DFT results

Calculations on the Si_2Ge≡Ge• dangling bond with added H, near the SiO2/relaxed Si0.5Ge0.5(001) interface (at a depth of 0.6 Å in the Si0.5Ge0.5 from interface 2) with r²SCAN (remark: one site in one model; this method missed its lab check) yield a Ge-H bond length (charge state 0) of 1.522 Å, a harmonic Ge-H stretch wavenumber (charge state 0) of 2149 cm-1, an anharmonic Ge-H stretch wavenumber (charge state 0) of 2084 cm-1, a harmonic Ge-D stretch wavenumber (charge state 0) of 1531 cm-1 and an anharmonic Ge-D stretch wavenumber (charge state 0) of 1497 cm-1.

With r²SCAN, we obtain for an O vacancy decorated with 2 H atoms in the interfacial region of GeO2 on Ge(001) (depth in a-GeO2 = 0.4 Å, relative to interface 1) (remark: one site in one model; this method missed its lab check) a Ge-H bond length (charge state 0) of 1.532 Å, a harmonic Ge-H stretch wavenumber (charge state 0) of 2070 cm-1, an anharmonic Ge-H stretch wavenumber (charge state 0) of 1986 cm-1, a harmonic Ge-D stretch wavenumber (charge state 0) of 1474 cm-1 and an anharmonic Ge-D stretch wavenumber (charge state 0) of 1432 cm-1.